Simulation summary

We ran PBE0 on Cs1 F5 Hf1 in P4/mmm and found that its ΔHf is -3.71 eV atom⁻¹. When Cs2 Pd3 Se4 in Fmmm is calculated with HSEsol, the mean atomic volume is 28.5 Å3/atom. When P2 Sn1 Y1 in P4/nmm is calculated with r²SCAN, the mean atomic volume is 22.9 Å3/atom. We ran r2SCANh on yellow TlI and found that its magnetic moment is 0.00 μB/atom. We ran HSEsol on CsNaCdTe2 in Cccm and found that its computed band gap Eg is 2.41 eV. We ran the RPA on formation and cohesion (on PBEsol's orbitals) on Al3 Pt1 in Pnma and found that its E_f (RPA) is -0.69 eV atom⁻¹. When BiCoO3 in R-3 is calculated with HSE, the computed smallest direct gap is 3.34 eV. When I1 N1 Nb1 in Pmmn is calculated with r2SCAN+rVV10, the mass per unit volume is 5.88 g/cm3, the energy relative to the most stable decomposition products is 60 meV per atom, the crystal binding energy relative to isolated atoms is 5.29 eV atom⁻¹ and the electronic density of states at the Fermi level N(EF) is 0.26 per eV per atom. When O13 Y2 Zr5 in P1 is calculated with GGA-PBE, the mass per unit volume is 5.72 g/cm3, the energy relative to the most stable decomposition products is 7 meV per atom and the crystal binding energy relative to isolated atoms is 7.47 eV atom⁻¹. When Al3 Mg1 Ni1 Y1 in Cmcm is calculated with GGA-PBE, the mean atomic volume is 18.3 Å3/atom. We ran r²SCAN on B2 Na3 Nb3 O12 in Cm and found that its mean atomic volume is 11.9 Å3/atom. When Ge3 Mn2 O8 in R-3m is calculated with HSE, the largest atomic magnetic moment is 4.20 Bohr magnetons, the spontaneous magnetization is 0.00 T and the magnetic energy difference ΔE = E_other − EFM (lowest-energy other order) is -3 meV per magnetic atom.